DFT results

With HSE06, we obtain for Te_Se in YScSe2 (R-3m, No. 166) (1-in-14 replacement) a substitution energy of 1.05 eV.

With optB86b-vdW, we obtain for Hf_Al in D03-ordered Fe3Al (1-in-8 replacement) (remark: doubtful: it includes the strain energy of another functional's geometry) a substitution energy of 0.75 eV.

Calculations on Pt_Au (5-fold site) in La2PdAu3Ge4 (P4mm, No. 99) (1-in-12 replacement) with BEEF-vdW (remark: doubtful: it includes the strain energy of another functional's geometry) yield a substitution energy of -1.15 eV.

With PBEsol, we obtain for Zr substituting for Sc in Lu2ScAlO6 (R3) (1 in 4) a substitution energy of 1.79 eV.

With MACE-MPA-0 (machine-learned potential), we obtain for C_O (next to 2 Ag) in Ba2AgO3 (Immm, No. 71) (1-in-15 replacement) a substitution energy of 6.00 eV.

With HSE06, we obtain for Sb substituting for Bi in Pd3Bi2S2 (I213) (1 in 8) a substitution energy of 0.08 eV.

Calculations on Sn_Zr (6-fold site) in Zr3AlN2 (P63/mmc, No. 194) (1-in-24 replacement) with PBEsol (remark: doubtful: the cell's symmetry or starting geometry may have kept it from a lower structure) yield a substitution energy of 6.90 eV.

With PBEsol, we obtain for Ti substituting for Ir (site 1 of 2) in TaIr (Pmma) (1 in 12) a substitution energy of 1.36 eV.

Calculations on Lu_La in LaCo4B4 (P42/n, No. 86) (1-in-4 replacement) with r2SCAN+SOC (remark: doubtful: it includes the strain energy of another functional's geometry) yield a substitution energy of -0.68 eV.

With r2SCAN+rVV10, we obtain for Al_Sn (next to 3 Si and 1 Sn) in ordered Sn0.3125Ge0.4375Si0.25 (P3m1, No. 156) (1-in-15 replacement) (remark: doubtful) a substitution energy of -0.21 eV.

Calculations on As substituting for Ge in MnGaGe (P4/nmm) (1 in 8) with HSE06 yield a substitution energy of -0.23 eV.

Calculations on Cd_Al in BiAlO3 (P4mm, No. 99) (1-in-8 replacement) with GAM (remark: doubtful: it includes the strain energy of another functional's geometry) yield a substitution energy of 5.08 eV.

With PET-OMAD-S (machine-learned potential), we obtain for Ti substituting for Hf (4-fold site) in Hf3NbCN2 (I4mm) (1 in 15) a substitution energy of 0.00 eV.

Calculations on Cd_Li in ordered K2.5Li0.5Sb (R-3m, No. 166) (1-in-4 replacement) with MS-PBEl (remark: doubtful: it includes the strain energy of another functional's geometry) yield a substitution energy of 0.83 eV.

Calculations on Bi substituting for Ta in HfZrTaSe6 (P3m1) (1 in 4) with rVV10 yield a substitution energy of 1.23 eV.

With r2SCAN, we obtain for Ge_Al in InGa4AlSb6 (Pm, No. 6) (1-in-4 replacement) (remark: doubtful) a substitution energy of 1.19 eV.

Calculations on Si substituting for C in rock-salt TaC (Fm-3m) (1 in 27) with PET-MAD-S 1.6 (machine-learned potential) yield a substitution energy of 3.03 eV.

Calculations on Sn_Bi in In4BiTe2 (I41/amd, No. 141) (1-in-4 replacement) with HSE06 (remark: doubtful: it includes the strain energy of another functional's geometry) yield a substitution energy of 0.13 eV.

Calculations on Sb substituting for Te in Ga2S2Te (I41md) (1 in 8) with r2SCAN yield a substitution energy of 1.26 eV.

With rVV10, we obtain for As substituting for Se (site 3 of 7) in In2Ga6Se7S (P3m1) (1 in 21) a substitution energy of 1.27 eV.

Calculations on Cd_Zn in Cu9Zn2Ge (P4/mmm, No. 123) (1-in-8 replacement) with SG4 (remark: doubtful: it includes the strain energy of another functional's geometry) yield a substitution energy of 0.64 eV.

With SCAN+rVV10, we obtain for Sb_Ta (site 3 of 3) in Ta5NbN3 (R3, No. 146) (1-in-20 replacement) (remark: doubtful: it includes the strain energy of another functional's geometry) a substitution energy of 3.24 eV.

Calculations on Ti_Cr (site 2 of 2) in Cu2Cr3TaS8 (P2/m, No. 10) (1-in-6 replacement) with SevenNet-0 (machine-learned potential) (remark: not the ground state) yield a substitution energy of -2.09 eV.

Calculations on Ge_Si in CoAl6Si2 (P31m, No. 157) (1-in-12 replacement) with PET-OMat-S (machine-learned potential) yield a substitution energy of 0.00 eV.